{"compound": "a single Mo adatom at an A step (with a square microfacet) of Cu(111)", "method": "PBEsol", "remark": "the same calculation in r2SCAN+rVV10 missed its lab check on barriers; the adatom is metastable, as it's lower once it enters or rearranges the surface", "activation energy for adatom hopping on the upper terrace [eV]": 0.050, "ledge diffusion barrier, hopping at the foot of the step [eV]": 0.328, "energy barrier for an adatom at the upper step edge to hop down to the lower terrace [eV]": 0.765, "Ehrlich-Schwoebel (ES) barrier, hopping mechanism, as descent saddle minus terrace saddle [eV]": 0.743, "exchange barrier for interlayer transport down the step, measured from the upper-edge site [eV]": 0.179, "EES (exchange), descent saddle relative to terrace saddle [eV]": 0.157}
{"compound": "single Ir adatom at an A-type step on Ir(111) with 50% Bi in the edge row, at every other site", "method": "r2SCAN+rVV10", "remark": "this method missed its lab check on barriers; the adatom is metastable, as it's lower once it enters or rearranges the surface; it may sink or react before it hops; the added element's arrangement is assumed", "activation energy for adatom hopping on the upper terrace [eV]": 0.340, "ledge diffusion barrier, hopping at the foot of the step [eV]": 0.820}
{"compound": "single Rh adatom at an Ag-substituted B-type step of Rh(111), with every second edge atom replaced by Ag", "method": "r2SCAN+rVV10", "remark": "this method missed its lab check on barriers; the adatom is metastable, as it's lower once it enters or rearranges the surface; the slab's magnetism may be an artefact; the added element's arrangement is assumed", "activation energy for adatom hopping on the upper terrace [eV]": 0.250, "ledge diffusion barrier, hopping at the foot of the step [eV]": 0.666, "energy barrier for an adatom at the upper step edge to hop down to the lower terrace [eV]": 1.293, "Ehrlich-Schwoebel (ES) barrier, hopping mechanism, as descent saddle minus terrace saddle [eV]": 1.019, "exchange barrier for interlayer transport down the step, measured from the upper-edge site [eV]": 0.219, "EES (exchange), descent saddle relative to terrace saddle [eV]": -0.055}
{"compound": "single Ru adatom at a square-microfacet (A-type) step on Ru(0001) with Sn occupying every third site along its edge", "method": "r2SCAN+rVV10", "remark": "this method missed its lab check on barriers; the adatom is metastable, as it's lower once it enters or rearranges the surface; functionals disagree on its spin; the slab's magnetism may be an artefact; the added element's arrangement is assumed", "activation energy for adatom hopping on the upper terrace [eV]": 0.530, "energy barrier for an adatom at the upper step edge to hop down to the lower terrace [eV]": 0.806, "Ehrlich-Schwoebel (ES) barrier, hopping mechanism, as descent saddle minus terrace saddle [eV]": 0.505, "exchange barrier for interlayer transport down the step, measured from the upper-edge site [eV]": 0.410, "EES (exchange), descent saddle relative to terrace saddle [eV]": 0.109}